Computed values

We ran revPBE on ZnInGe (space group F-43m) and found that its density of states within about 0.2 eV of the Fermi energy is 0.505 states/eV per atom and its avg. Fermi velocity vF is 9.278 10⁵ m/s.